## Cs3InSe3 (#176)
r²SCAN results
magnetic moment: 0.0 μ_B/atom